DFT results

At the transition-state theory on rev-vdW-DF2//r2SCAN+rVV10 level, the reaction O-H* + SiCl4 → O-SiCl3* + HCl (first ligand exchange) on Ge(100)-(2×1), OH + H on every dimer, non-alternating (all OH on the same side of the dimer row) (1.28 nm² cell) (remark: r2SCAN+rVV10 missed its lab check on barriers) shows a log10(rate/s⁻¹) per free site from the gas at 1 Torr, 100 °C of 1.1, a log10(rate/s⁻¹) per free site from the gas at 1 Torr, 200 °C of 1.1, a log10(rate/s⁻¹) per free site from the gas at 1 Torr, 300 °C of 1.1, a log10(rate/s⁻¹) per free site from the gas at 1 Torr, 400 °C of 1.1, a log10 of the rate constant in s⁻¹ from the adsorbed state at 100 °C of 7.6 and a log10 of the rate constant in s⁻¹ from the adsorbed state at 200 °C of 8.8.
According to harmonic transition-state theory on optB88-vdW//rev-vdW-DF2, the reaction MoOI* → MoO* + I* on Si-terminated Mo5Si3(110) (remark: the same calculation in rev-vdW-DF2 missed its lab check on barriers) has a log10 kf(200 °C) in s⁻¹ of -3.1, a log10 kf(300 °C) in s⁻¹ of -0.2, a log10 kf(400 °C) in s⁻¹ of 1.8 and a log10 of the site-normalized backward rate constant in s⁻¹ at unit coverages, 300 °C of 1.7.
According to HSE06, a magnesium–strontium defect pair (Mg_Hf–Sr_Hf) in HfZrO4 (Pc) (polar orthorhombic phase, Hf and Zr in alternate (001) planes, charge -1, spin 1/2, about C1 symmetry, nucleus: O with 1 Hf at 2.09 Å, 2 Zr at 2.10 to 2.20 Å and 1 Mg at 2.31 Å, 2.85 Å from the atom with the most spin) (remark: this charge is never the stable one) has a l = 1 component of the spin population in the atom's PAW sphere of 0.012 electrons.
According to PBEsol, Nd/Al co-doped BaTiO3 perovskite (1 Nd replacing Ba and 1 Al replacing Ti per 8 f.u.) (one quasi-random cell, stress-free, space group R3m, pseudocubic axes a ≤ b ≤ c, single domain at 0 K and fixed strain) (remark: the same calculation in r2SCAN+rVV10 missed its lab check; seems to include a switch that may be irreversible; the cell is polar, so this may be a frozen ferroelectric's response) has a large-signal permittivity along c over ±1 MV/cm of 224, a polarization change ΔP from 0 to 1 MV/cm along the stiffer of the ±c directions of 6.65 μC cm⁻², a U_stored (1 MV/cm, E ∥ c, stiffer polarity) of 3.06 J/cm³, a ΔPc at 1 MV/cm (E ∥ c, softer sense) of 32.78 μC cm⁻² and a capacitive energy density at a c-axis field of 1 MV/cm (dielectrically softer polarity) of 8.64 J/cm³.
At the optB88-vdW on rev-vdW-DF2 geometries level, an ordered monolayer of the sulfonic acid C18H38O3S (R-SO3H → RSO3* + ½ H2, R = octadecyl) on bare (111)-oriented aluminum surface (4.15 molecules per nm², 2 per cell) (remark: not checked against measurements; noisy by about 0.05 eV) shows a work function of the surface without the monolayer of 4.21 eV.
According to r2SCAN, Sb at the Σ13 (431) symmetric tilt grain boundary about [-111] in bcc Mo (substituting on the most open Mo site, one solute atom per 1.01 nm²) (remark: this method missed its lab check) has a dopant or impurity segregation energy, bulk Mo substitutional site as zero (negative if trapped) of -0.77 eV.
At the HISS level, a Si dangling bond (backed by three Si, a centre of the Pb family) near the interface of SiO2 on Si0.75Ge0.25(110) strained to Si (0.7 Å into the Si0.75Ge0.25 from interface 2, total charge 0, reaction: Si-H + H2O → Si-OH + H2) (remark: one path at one site in one model; the bonds that change differ from those named; not checked against measurements) shows an E(TS) w.r.t. isolated passivated site (q = 0) + gas-phase H2O of 2.03 eV.
At the HSE06 on r2SCAN geometries level, an O atom (bonded to 2 In and 2 Ga; 3.25 Å from the defect) at an O vacancy (charge 0; the missing O was bonded to 1 In and 2 Ga; nearest metals In at 1.7 Å, Ga at 1.8 Å, Ga at 2.8 Å, Ga at 3.1 Å and In at 3.3 Å) in amorphous In-Ga oxide (In:Ga = 1:2) (remark: such values missed their lab check; a learned potential made the glass; includes a lasting rearrangement of the glass) shows a ¹⁷O QCC (C_Q) of -2.85 MHz.